## reaction Ni(dmap)* + O* → Ni(CH3N(CH3)CH2C(CH3)O)* + OH* on Ni(111), dmap: 1-dimethylamino-2-propoxide
rev-vdW-DF2 results
remark: this method missed its lab check
barrier height from the separately adsorbed reactants: 1.16 eV

## Mn at the Σ11 (113)[1-10] STGB in fcc Rh, occupying Rh lattice sites, 1.19 solutes per nm²
LDA + Landauer transport results
remark: the same calculation in r2SCAN missed its lab check on pure metals' clean boundaries; what a magnetic solute adds depends strongly on the functional; may not be converged
AR_↑: 0.421 fΩ m²
specific resistance for spin-down electrons: 0.486 fΩ m²